Computed values

We ran TPSS on Ca2MgAg4Al3 in P-4m2 and found that its D(E) averaged from about 0.2 eV below to about 0.2 eV above E_F is 0.465 states/eV per atom.
We ran r2SCAN on TaNi2B4 in Immm, no. 71 (at 3 GPa) and found that its D(E) averaged from about 0.2 eV below to about 0.2 eV above E_F is 0.365 states/eV per atom.
When Fe2In3 in P-3m1, no. 164 ((0001)-plane biaxial strain: +1%) is calculated with WC, the mean atomic volume is 19.0 Å3/atom.
When Na2CdSTe in P3m1 is calculated with BEEF-vdW, the θ_D from elastic constants is 201.4 K.
When Au5FCl4 in I4/mmm, no. 139 is calculated with PBEsol+D3(BJ) (remark: doubtful), the harmonic mean of the directional hole effective masses is 1.845 m_e.
When Co2PtNi in P4/mmm, no. 123 is calculated with LDA, the total magnetic moment per atom is 1.13 μB/atom.
We ran r2SCAN on TlHgNO3Cl2 in P63/mmc and found that its mean atomic volume is 20.0 Å3/atom.
We ran mBJ on AgH4WNTe4 in I-4, no. 82 and found that its onset energy of strong light absorption (abs. coeff. 10/μm) is 1.134 eV, its 589 nm reflectivity is 33.24 %, its optical constant n at 589 nm is 3.162, its k (589 nm) is 1.274, its optical constant n at 193 nm is 1.949 and its k (193 nm) is 1.467.
When fluorite-type SiO2 in Fm-3m is calculated with HSE06, the calculated band gap is 3.62 eV. In experiments on SiO2 (quartz, P3121), the band gap is 9.0 eV (approximate).
We ran PBEsol on Ag3AsO3 in R3c (+0.75% biaxial strain in the (0001) plane) and found that its conduction-band effective mass is 1.22 m_e.
When Li2CdGeS3Se in Cm, no. 8 is calculated with PET-OMat-S (machine-learned potential), the min. optical phonon freq. at Γ (imag. as negative) is 66.18 cm-1.
We ran PBEsol on CoCuAgAl3 in I4/mmm, no. 139 (remark: without LO-TO splitting) and found that its ω_max(Γ) is 348 cm-1.
We ran r2SCAN on CaPbSn2O6 in Fm-3m, no. 225 and found that its formation energy is -1.97 eV/atom.
We ran rVV10 on C4H12Ge in Pnma, no. 62 (cell parameters taken from C4H12Si) and found that its conduction-band effective mass is 0.53 m_e.
We ran PBEsol on Rb2Sn2PBi in P3m1 and found that its VRH shear modulus G is 11.76 GPa, its Young's modulus E in the Hill approximation is 30.43 GPa, its stiffness matrix element C11 is 39.51 GPa, its stiffness matrix element C12 is 19.96 GPa, its stiffness matrix element C13 is 16.47 GPa and its stiffness matrix element C33 is 36.78 GPa.
When Mo5Ru3Ni2 in Cm, no. 8 (at 5 GPa) is calculated with BEEF-vdW, the D(E) averaged from about 0.2 eV below to about 0.2 eV above E_F is 0.946 states/eV per atom.